compound & symmetry & system & method & remark & result \\
\hline
gaseous PdBr & - & name: palladium monobromide & ωB97M-V//ωB97X-D3(BJ) & - & cation relaxation energy (E_relaxed − E_neutral geometry) 0.00 eV; anion relaxation energy (E_relaxed − E_neutral geometry) -0.03 eV \\
ZrSi2(021) slab with one I atom substituted at the Zr site 4.3 Å below its Si-terminated surface & - & axes c < a < b, I relaxes off the site & rev-vdW-DF2 & this method missed its lab check on pure metals & substitution energy of I for Zr (I referenced to gas-phase HI minus ½ H2, Zr to solid Zr) 6.15 eV \\
reaction intermediate for cleavage of the Zr–O bond in ZrF3-OZr(OH)3 (ZrO2 cluster model) by HCl in aqueous solution & - & 3 further explicit waters, etchant at 1 mol/L, its parts already together, a path on which the metal first binds the new group; at this point: with the bond whole and a new group other than water on the metal & ωB97M-V/SMD//B3LYP-D4 & - & WBI of the Zr–O bond to the leaving group 0.53; partial charge on the central Zr from IAO population analysis 1.76 e; IAO charge on the leaving O -0.81 e; bond order (Wiberg) of the new Zr–Cl linkage 0.71 \\
aqueous oxidation of the Si-Si bond of SiH3-SiH3 (a cluster model of silicon) by HO2⁻ & - & 3 more waters included explicitly, 1 mol dm⁻³ etchant, oxidation proceeds stepwise & r2SCAN-D4/SMD//B3LYP-D4 & this method missed its lab check & overall free-energy barrier ΔG‡ (25 °C, largest climb from the reactants or any earlier minimum) 31.7 kJ mol⁻¹; log₁₀(k_TST/s⁻¹) per bond (25 °C, [etchant] = 1 M) 7.2 \\
a-Al2O3 with an OH site density of 7.2 sites/nm² & - & reaction AsH3 → AsH2* + H* (with the H going to the surface's O), 1.11 nm² supercell, gas pressure 10 Pa & transition-state theory on HSE06-D3(BJ)//r2SCAN+rVV10 & r2SCAN+rVV10 missed its lab check on sticking probabilities; a lower path may exist; one patch of a glass that a learned potential made; the product can fall back, so it assumes a further step that takes 1 s; the slab has a lower form & common logarithm of the net per-site reaction rate in s⁻¹ at 150 °C, competition from other reactions ignored -11.3; common logarithm of the net per-site reaction rate in s⁻¹ at 250 °C, competition from other reactions ignored -11.2; common logarithm of the net per-site reaction rate in s⁻¹ at 350 °C, competition from other reactions ignored -11.2; common logarithm of the net per-site reaction rate in s⁻¹ at 450 °C, competition from other reactions ignored -11.1 \\
amorphous mixed oxide of indium, gallium and zinc in the atomic proportions 1:2:1 & - & O atom (bonded to 2 Ga and 1 Zn; 3.35 Å from the defect) at interstitial H (charge -1; as a hydroxyl; nearest metals Ga at 2.5 Å, Ga at 2.6 Å, Ga at 2.6 Å, In at 2.7 Å and Ga at 3.4 Å) & LAK on r2SCAN geometries & such values missed their lab check; a learned potential made the glass; metals trap two of the electrons, and in HSE06 such forms are almost never as stable as charge +1; includes a lasting rearrangement of the glass & C_Q(¹⁷O) -3.54 MHz \\
cubic cobalt disilicide & Fm-3m & self-supporting film (orientation (111), thickness 3.07 nm), 30 atomic layers, Si termination top and bottom, bulk-truncated d_12(Si–Co) = 0.77 Å, ordered F adatoms (8.2 nm⁻²) on the top face only, 300 K, I ∥ [10-1], site-projected within atomic spheres & r2SCAN meta-GGA & - & fraction of the ballistic conductance carried by layer 30 from the top (Si) 2.0 % \\
tetragonal PbTiO3 & P4mm & interstitial Mg & HSE06 hybrid DFT & a lower state may be missing; this method missed its lab check on levels & luminescence band width at 300 K for capture of a hole by the defect with charge +1 0.65 eV \\
SiO2 on 4H-SiC(0001) and (000-1) (model 4) & - & C atom (bonded to 1 F at 1.39 Å and 3 C at 1.63 Å; bonded to the added F; 0.9 Å into the 4H-SiC from the interface at the Si face (0001) of 4H-SiC) at a C dangling bond (backed by three C, a C on a Si site of the top layer) with added F (charge 0; 0.2 Å into the 4H-SiC from the interface at the Si face (0001) of 4H-SiC) in a stack & HSE06 ΔSCF & atoms' shifts narrowly missed their lab check; one small model of the interface & C 1s binding energy shift with respect to the average in the interior of defect-free 4H-SiC 4.94 eV \\
bare NiAl(110) surface & - & surface Al atom (bonded to 6 Ni and 4 Al, and to N of the adsorbate; level with the adsorbate-free surface's top heavy atom; one of 2 alike) beside adsorbed atomic N, 1.08 nm⁻² coverage & RPBE ΔSCF on r2SCAN+rVV10 geometries & its lab check passed, but had no case like this; a bond of the surface opens & ΔBE(Al 2p3/2) vs. the substrate peak 0.46 eV \\
Ru & P63/mmc & free-standing 1.17 nm thick (10-10) film, 10 atomic layers, both faces Ru-terminated and cut 0.78 Å above the next layer, 300 K, current along [0001] & PBEsol on rescaled r2SCAN geometries & not checked against measurements; functionals differ widely on its moments & conductance per unit width in the ballistic limit (Fermi energy shifted by -0.2 eV) 15.4 G₀/nm; conductance per unit width in the ballistic limit (Fermi energy shifted by -0.1 eV) 17.2 G₀/nm; conductance per unit width in the ballistic limit (Fermi energy shifted by +0.1 eV) 16.2 G₀/nm; conductance per unit width in the ballistic limit (Fermi energy shifted by +0.2 eV) 17.4 G₀/nm \\
amorphous InGaZnO4 with 6.9 OH per nm² & - & Ga atom (in Cl2Ga; bonded to 2 Cl, and to 2 O of the surface) of reacted GaCl3 (split into Cl2Ga (on O) and Cl (on Zn)), coverage 0.86 per nm² & r2SCAN ΔSCF on r2SCAN+rVV10 geometries & its lab check passed, but had no case like this; one small patch, and a learned potential made the glass; the surface is metastable, as it has a lower form; other products may be lower & ΔBE(Ga 2p3/2) vs. the substrate peak 1.70 eV; Ga 2p3/2 core-level shift excluding final-state screening, relative to the same line of the substrate 1.38 eV; relaxation contribution to the Ga 2p3/2 chemical shift with respect to the substrate peak 0.32 eV \\
asymmetric 41.0° grain boundary (1 -11 7)/(3 -3 1) (Σ57) in fcc Cu & - & - & DFT (PBEsol) & not checked against measurements; a lower structure may exist & specific grain boundary energy 1.02 J/m² \\
amorphous HfO2 with 6.7 F per nm² & - & N atom (bonded to 2 H and C, and to Hf of the surface) of intact adsorbed aniline, coverage 0.84 per nm² & HSE06 ΔSCF on r2SCAN+rVV10 geometries & its lab check passed, but had no case like this; one small patch, and a learned potential made the glass; the surface is metastable, as it has a lower form & N 1s XPS binding energy referred to the vacuum level of the surface before adsorption and calibrated to a single measured peak 406.64 eV \\
gas-phase dissociation HfF4(C2H4)⁺ (in loosely held pieces) → HfF4⁺ + C2H4 & - & - & ωB97M-V//ωB97X-D3(BJ) & not checked against measurements & ΔE of dissociation at 0 K 4.21 eV \\
OH on Mo(110) with 8.9 preadsorbed Cl atoms per nm² & - & supercell area of 1.12 nm² & r2SCAN+rVV10//rev-vdW-DF2 & the same calculation in rev-vdW-DF2 missed its lab check on clean surfaces; the layer rearranges into a higher form than its reference, and a lower one may exist & formation energy ΔE_f with respect to gaseous H2O and H2 -0.86 eV; ΔE_ads relative to the clean surface (positive = weaker adsorption) 0.70 eV \\
CCF(ads) on Ir(111) & - & - & r2SCAN+rVV10//rev-vdW-DF2 & the same calculation in rev-vdW-DF2 missed its lab check & formation energy relative to CH4(g), HF(g) and H2(g) 3.65 eV \\
perovskite CaTiO3 with 6 Y for Ca and 6 Al for Ti in 8 formula units & - & one quasi-random cell, stress-free, space group Pm, pseudocubic axes a ≤ b ≤ c, single domain at 0 K and fixed strain & DFT (PBEsol) & the same calculation in r2SCAN+rVV10 missed its lab check; the perovskite cell's tilts and polarity may come from its cation order; r2SCAN+rVV10 overestimates undoped CaTiO3's permittivity & static relative permittivity ε_r (lowest principal value) 19.7; middle principal value of the diagonalised static permittivity tensor 22.2; static dielectric constant ε_s (largest principal component) 25.5 \\
aqueous Ta–N bond cleavage by H2O2 (O–O bond intact) in the TaO(OH)2-NHTaO(OH)2 cluster model of an oxidized tantalum nitride surface & - & 3 extra explicit H2O, [etchant] = 1 M, incoming ligand coordinates to the metal first & PBE0-D3(BJ)/SMD//B3LYP-D4 & this method missed its lab check; includes the metal's uptake of water; the metal may hold too few waters; forms with a further bridge, which can be much lower, were left out & free energy of the pre-reaction complex with respect to the isolated reactants at 25 °C -67.1 kJ mol⁻¹; Gibbs free energy of the first transition state (Ta-O bond formation) relative to the separated reactants at 25 °C -63.0 kJ mol⁻¹; free-energy difference at 25 °C (first intermediate, with the bond intact and a non-water entering group attached to the metal, minus separated reactants) -70.1 kJ mol⁻¹; ΔG(TS2, 2 H transfers) vs. separated reactants at 25 °C -69.5 kJ mol⁻¹; ΔG of the second intermediate vs. separated reactants (bond intact, new ligand other than H2O on the metal, 25 °C) -77.4 kJ mol⁻¹; Gibbs free energy of the product complex relative to the separated reactants at 25 °C -117.5 kJ mol⁻¹ \\
clean (111) surface of rhodium & - & Si atom (bonded to N and 3 C) of intact adsorbed SiMe3(NMe2), 1.01 nm⁻² coverage & PBEsol ΔSCF on r2SCAN+rVV10 geometries & not checked against measurements; the hole is probably overscreened in this small cell & core-level Si 2p3/2 binding-energy shift (relative to Si bonded to N and 3 C in gaseous SiMe3(NMe2), after adding the adsorbate-free surface's work function) 0.29 eV \\
Si0.5Ge0.5(100) with OH and H coadsorbed at the Si and Ge sites, respectively, of every dimer, on alternate sides of the row & - & Cl atom (bonded to Mo; one of 2 alike) of intact adsorbed MoO2Cl2, 0.82 nm⁻² coverage & HSE06 ΔSCF on r2SCAN+rVV10 geometries & not checked against measurements; one random arrangement of the alloy; at best metastable, as a reacted form is lower; less sure, as electrons probably drifted into a level that the hole pulls down & Cl 2p3/2 CLS vs. Mo-bonded Cl in gas-phase MoO2Cl2 -2.49 eV \\
Lu-doped wurtzite GaN with Lu on 8.33% of cation sites & - & (0001) thin film under 0% biaxial strain, one quasirandom Ga44Lu4N48 supercell & r2SCAN+rVV10 & this method missed its lab check & ε_∞,⊥ 5.52; ε∞ (E ∥ c) 5.69 \\
amorphous In-Ga oxide (In:Ga = 1:1) & - & O atom (bonded to 3 In and 1 Ga at 2.00 to 2.40 Å), defect-free, quenched sample 2 & r2SCAN with semicore states & such values missed their lab check; a learned potential made the glass & C_Q(¹⁷O) 3.10 MHz \\
MnP-type palladium monosilicide & - & structure optimized with r2SCAN, axes chosen so that c > a > b & r2SCAN+SOC & - & ρλ along the a axis at constant λ 10.9 ×10⁻¹⁶ Ω m²; b-axis ρ₀λ figure of merit in the constant-mean-free-path approximation 15.5 ×10⁻¹⁶ Ω m²; ρ₀λ product along c (constant mean free path approximation) 16.5 ×10⁻¹⁶ Ω m²; ρλ (constant λ, from direction-averaged σ) 13.8 ×10⁻¹⁶ Ω m² \\